Computed values

An Al-for-Hg substitution in CdHgTe₂ in R3m (1 out of 7) was studied in PET-OMat-S (machine-learned potential), where its substitution energy equals -0.53 eV.
Within r2SCAN+rVV10, Cu substituting for Zn (site 1 of 2) in HZn2PO5 in P-1 (1 in 8) (remark: doubtful: it includes the strain energy of another functional's geometry) is found to have a substitution energy of 2.14 eV.
A Hf-for-Ba substitution in BaCuZnAs₂ in I4̄m2 (1 out of 5) was studied in DFT-PBE, where its substitution energy equals 1.56 eV.
A Cd-for-Ga substitution in YGa₂ in P6/mmm (1 out of 16) was studied in DFT (r2SCAN) (remark: doubtful: it includes the strain energy of another functional's geometry), where its substitution energy equals 1.75 eV.
Within PET-OMAD-S (machine-learned potential), Se substituting for P in BaIr2P2 in I4/mmm (1 in 10) is found to have a substitution energy of 1.01 eV.
An Al-for-Ga substitution (3-fold site) in LuCoGa₅ in P4/mmm (1 out of 20) was studied in DFT-PBE, where its substitution energy equals -0.09 eV.
A N-for-O substitution (4-fold site) in pyrochlore Pb₂Ta₂O₇ in Fd3̄m (1 out of 28) was studied in SevenNet-0 (machine-learned potential), where its substitution energy equals 4.01 eV.
Within DFT (LDA), an In-for-Ge substitution in scheelite-type HfGeO₄ (1 out of 4) (remark: doubtful: it includes the strain energy of another functional's geometry) is found to have a substitution energy of 2.77 eV.